Calculated properties

crystal & case & method & remark & activation energy from the adsorbed reactant [eV] \\
\hline
the reaction Ru(Me-amd)2* → Ru(Me-amd)* + Me-amd* on Al-terminated RuAl(100) & Me-amd: N,N'-dimethylacetamidinate & RPBE//rev-vdW-DF2 & the saddle has no imaginary mode on a rigid slab; the saddle is mainly another motion than the bond's breaking & 0.92 \\